First-principles data

## Sc5Ir4Ga (P4/mmm)
DFT-r2SCAN results
resistivity times mean free path along worst axis: 25.1 ×10⁻¹⁶ Ω m²

## Ca3Al2Si2 (Immm)
DFT-r2SCAN results
resistivity times mean free path along worst axis: 285 ×10⁻¹⁶ Ω m²